AlN (0001) face with adsorbed fluorine (F/top-layer Al atomic ratio = 0.75), surface Al atom (bonded to F and 3 N; 1.7 Å below the adsorbate-free surface's top heavy atom; one of 2 alike) beside reacted GaMe3 (split into C2H6Ga (on Al and F) and CH3 (on Al)), surface coverage 1.00 nm⁻²
functional: r2SCAN+rVV10
remark: the slab has an unscreened polarization field; other products may be lower
bond distance R(Al–F): 1.65 Å
distance from Al to its nearest bonded N neighbour: 1.90 Å
length of the longest aluminum–nitrogen bond: 1.92 Å